r2SCAN meta-GGA gives Al₂ZnZr in I4/mmm a formation energy from the elements of -0.4 eV/atom.

r2SCAN meta-GGA predicts that CaGeH in Cmcm has a formation energy from the elements of -0.6 eV/atom.

r2SCAN meta-GGA gives Al₂Pd₃Ge₄ in I4/mcm a formation energy from the elements of -0.2 eV/atom.

r2SCAN meta-GGA predicts that cubic mercury difluoride has a formation energy from the elements of -1.6 eV/atom. Experimentally, HgF2 (Fm-3m) has a formation enthalpy of -422.6 kJ/mol (fluorite (C1), 298.15 K).

r2SCAN meta-GGA gives Cs2TlVO4 in Imm2 a formation energy from the elements of -2.1 eV/atom.

r2SCAN meta-GGA gives K₂NbO₄H in Cc a formation energy from the elements of -2.3 eV/atom.

r2SCAN+rVV10 gives ZnPtRb₄O₂ in C2/m a formation energy from the elements of -0.8 eV/atom.

r2SCAN+rVV10 predicts that ZnRbAs in P4/nmm has a formation energy from the elements of -0.5 eV/atom.

r2SCAN meta-GGA gives rock-salt sodium hydride a formation energy from the elements of -0.3 eV/atom. Experimentally, NaH (Fm-3m) has a formation enthalpy of -14 kcal/mol (rock-salt).

r2SCAN+rVV10 gives BaTh2Se6 in Immm a formation energy from the elements of -1.9 eV/atom.

r2SCAN meta-GGA predicts that TlCuTa2Se4 in R3m has a formation energy from the elements of -0.7 eV/atom.

r2SCAN+rVV10 predicts that BaNa₂P₂ in I4/mmm has a formation energy from the elements of -0.8 eV/atom.

r2SCAN+rVV10 gives AlLuLi₂C₂ in P3m1 a formation energy from the elements of -0.2 eV/atom.

r2SCAN meta-GGA predicts that SrCs₂H₂F₂ in I4/mmm has a formation energy from the elements of -1.9 eV/atom.

r2SCAN+rVV10 gives Sc2HfHg3C2 in P-3m1 a formation energy from the elements of -0.6 eV/atom.

r2SCAN meta-GGA predicts that ZnAg₂TeI₂ in P3m1 has a formation energy from the elements of -0.4 eV/atom.

r2SCAN+rVV10 gives TaMg₅O₃N₃ in Cm a formation energy from the elements of -2.2 eV/atom.

DFT (PBEsol) gives Ba3Ca2Au2Te2 in R-3m a formation energy from the elements of -1.1 eV/atom.

r2SCAN+rVV10 predicts that Cs2I5Br in Cm has a formation energy from the elements of -0.9 eV/atom.

optB86b-vdW predicts that PdBaP in P6̄m2 has a formation energy from the elements of -1.0 eV/atom.

r2SCAN+rVV10 gives ReWTe₂ in P4̄m2 a formation energy from the elements of 0.4 eV/atom.

r2SCAN meta-GGA predicts that BeLiN in P4/nmm has a formation energy from the elements of -1.0 eV/atom.

r2SCAN meta-GGA predicts that InPd₂Na in I4/mmm has a formation energy from the elements of -0.4 eV/atom.

r2SCAN+rVV10 predicts that Sn₆SiO₈ in F4̄3m has a formation energy from the elements of -1.7 eV/atom.

r2SCAN+rVV10 gives AgAlSnS4 in I-4 a formation energy from the elements of -0.7 eV/atom.

r2SCAN meta-GGA gives CsRbNa2(O2)2 in P-3m1 a formation energy from the elements of -1.1 eV/atom.

r2SCAN+rVV10 gives CrBaTe₂ in Cmcm a formation energy from the elements of -1.1 eV/atom.

r2SCAN+D4 predicts that HgTiB₂O₆ in R3̄ has a formation energy from the elements of -2.4 eV/atom.

r2SCAN+D4 predicts that Hg3SiO2F6 in P-3m1 has a formation energy from the elements of -2.0 eV/atom.

r2SCAN meta-GGA predicts that SrPd2H3 in Immm has a formation energy from the elements of -0.5 eV/atom.

r2SCAN meta-GGA predicts that defect chalcopyrite zinc gallium telluride has a formation energy from the elements of -0.5 eV/atom.

r2SCAN meta-GGA predicts that Zn₂LiRbTe₃ in Ama2 has a formation energy from the elements of -0.8 eV/atom.